MAX-phase Ta2GaC | rev-vdW-DF2 | average DOS within approximately ±0.4 eV of the Fermi level 0.365 states/eV per atom
MgSc2Ge2 [#127], neutral interstitial C atom, calculated in a cell of 30 atoms | r2SCAN+SOC | average DOS within approximately ±0.4 eV of the Fermi level 0.332 states/eV per atom
RuCoNi2Si8 [#139], neutral Si vacancy (site 1 of 2), calculated in a cell of 24 atoms | HSE06 | average DOS within approximately ±0.4 eV of the Fermi level 0.251 states/eV per atom
Y3Pd2 [R-3], Hf substituting for Y (10-fold site), 1 in 18 | HISS | average DOS within approximately ±0.4 eV of the Fermi level 0.771 states/eV per atom
CaPdSi [#14] | HSE06 | average DOS within approximately ±0.4 eV of the Fermi level 0.296 states/eV per atom
Cu2GeS3 [#44] | r2SCAN+SOC | average DOS within approximately ±0.4 eV of the Fermi level 0.111 states/eV per atom
D019 Ni3Sn, substitutional Bi on the Sn site, 1-in-6 replacement | optB88-vdW (remark: doubtful: the average over energy may be far from the value at the Fermi level itself, and can even change the other way) | average DOS within approximately ±0.4 eV of the Fermi level 0.811 states/eV per atom
Mg2Rh5GaB2 [P4/mbm], Pb substituting for Ga, 1 in 4 | r2SCAN+SOC | average DOS within approximately ±0.4 eV of the Fermi level 0.256 states/eV per atom
La2TiIr4Ge3 [#115], neutral interstitial H atom, calculated in a cell of 30 atoms | AM05 | average DOS within approximately ±0.4 eV of the Fermi level 0.662 states/eV per atom
Sc4Ru3In [P4/mmm], Mg substituting for Sc, 1 in 16 | r2SCAN+SOC | average DOS within approximately ±0.4 eV of the Fermi level 0.501 states/eV per atom
WRh3 [P63/mmc], Sr substituting for Rh, 8.33% Sr | r2SCAN-L | average DOS within approximately ±0.4 eV of the Fermi level 0.791 states/eV per atom
Cu10Sn5Te14I [#1] | HSE12s (remark: doubtful: the average over energy may be far from the value at the Fermi level itself, and can even change the other way) | average DOS within approximately ±0.4 eV of the Fermi level 0.143 states/eV per atom